polar Pca2_1 Hf0.5Zr0.5O2(001) slab between the N faces of two TiN(111) electrodes shorted together, 8 cation planes thick, ordered alloy, rock-salt TiN strained to fit the film, abrupt single-domain model, polarization counted from cubic fluorite, with 1/2 O added for each outermost cation at its top interface, polarized away from the top interface, at the interface that the polarization points away from by r²SCAN+rVV10 (remark: not checked against measurements; an electrode reconstructed) => areal density of contacts from the film's O to the electrode's Ti 17.7 per nm², shortest length of contacts from the film's O to the electrode's Ti 1.78 Å, mean length of contacts from the film's O to the electrode's Ti 2.04 Å, areal density of contacts from the film's Zr to the electrode's Ti 10.1 per nm², shortest length of contacts from the film's Zr to the electrode's Ti 3.27 Å, mean length of contacts from the film's Zr to the electrode's Ti 3.54 Å